Simulation summary

crystal  space group  system  method  remark  substitutional energy [eV]
Zr5Ge4  P63/mcm  Sc at the Zr position (8-fold site), 1 of 20 replaced  r²SCAN  -  0.29
indium niobate  C2/m  Pb at the In position, 1 of 6 replaced  r²SCAN  -  2.88
MnCo2  Fd-3m  Cr at the Mn position, 1 of 8 replaced  r²SCAN  doubtful: it includes the strain energy of another functional's geometry  1.02
CoNiCuAl  F-43m  Ga at the Al position, 1 of 8 replaced  TM  doubtful: it includes the strain energy of another functional's geometry  0.23